Compound & System & Theory & Remark & Shortest adsorbate–surface F–Hf distance [Å] & Shortest adsorbate–surface W–O distance [Å] & d$_{min}$(H···F) for O-H···F hydrogen bonds donated by the surface [Å] & Largest change in tungsten-fluorine bond length on adsorption [Å] \\
\hline
WF$_{6}$ on an aminated monoclinic HfO$_{2}$(001) slab with 3.8 bridging NH$_{2}$ and 3.8 bridging OH per nm² & molecularly adsorbed at 0.95 per nm² & r²SCAN+rVV10 & the surface is metastable, as it has a lower form; at best metastable, as a reacted form is lower in r2SCAN+rVV10 & 2.20 & 1.89 & 1.74 & 0.227 \\